Calculated properties

| formula | symmetry | system | functional | remark | result |
|---|---|---|---|---|---|
| WCo4Al | P-3m1 | (10-10) surface, 8.0 Å film | PBEsol+DMFT | - | max. long-lived d moment (PM state) 0.760 μB; maximum short-time (τ = 0) d-shell moment 1.604 μB; m*/m_band 1.839 |
| FeCo4 | I4/m, no. 87 | (110)-oriented surface, 13.2 Å film | DFT-r2SCAN | - | WF 4.19 eV |
| TlBr2I | P63/mmc, no. 194 | S substituting for I (S_I), 1 in 8 | DFT-PBEsol | - | net magnetic moment of the simulation cell (spin only) 1.001 μB; maximum spin magnetic moment on a single atom 0.421 μB |
| Y2BiO2 | I4/mmm, no. 139 | Mg substituting for Y (Mg_Y), 1 in 10 | vdW-DF3-opt2 | - | electronic density of states near the Fermi level (within about 0.4 eV) 0.139 states/eV per atom |
| Pt3TaTeSe7 | - | neutral Ta-on-Pt antisite (next to 6 Se) in a sheet, 36-atom cell | DFT-r2SCAN | - | electronic density of states near the Fermi level (within about 0.4 eV) 0.138 states/eV per atom |
| ordered PbS0.625Se0.375 | Pm, no. 6 | neutral Pb vacancy (V_Pb) (site 1 of 8), 32-atom cell, from the pure elements | r2SCAN-L | doubtful: it includes the strain energy of another functional's geometry | defect formation enthalpy ΔH_f 2.55 eV |
| CoAlSi | F-43m, no. 216 | Ga substituting for Co (Ga_Co), 1 in 8 | SOGGA | - | substitution energy E_sub 1.01 eV |
| 2H-tungsten disulfide | P63/mmc, no. 194 | Si substituting for S (Si_S), 1 in 16 | r2SCAN+D3(BJ) | - | lattice parameter a 3.184 Å; c 12.20 Å; mean dopant–neighbour distance over the 3 closest atoms 2.454 Å; volume change per atom -0.720 % |
| MgNbPt2 | P4/mmm, no. 123 | (110)-oriented surface, 8.1 Å film | r2SCAN+SOC | - | WF 4.50 eV |
| Sr3Al2Ge2 | - | (010) thin film, about 7 Å thick | DFT-PBEsol | - | WF 3.31 eV |
| CoPtCuAl5 | P4mm, no. 99 | (110)-oriented surface, 4.0 Å film | r2SCAN+rVV10 | - | WF 4.58 eV |
| Hg3SeTe2 | I-4m2 | (100) surface, 9.1 Å film | PBEsol+D3 | - | electron affinity χ 4.26 eV |